With HSE, we obtain for rhodium incorporated on the magnesium sublattice (RhMg) in rocksalt MgO (charge +2, spin 1/2, about D4h symmetry, nucleus: Mg with 6 O at 2.05 to 2.15 Å, 3.03 Å from the atom with the most spin, mean of 4 alike) (remark: the isotropic part lacks core polarization) a smallest-magnitude principal value of the ²⁵Mg hyperfine tensor of -1.27 MHz, a principal value of A(²⁵Mg) with the second-largest magnitude of -1.29 MHz and a ²⁵Mg HFC principal component A$_{ii}$ (largest in magnitude) of -2.29 MHz.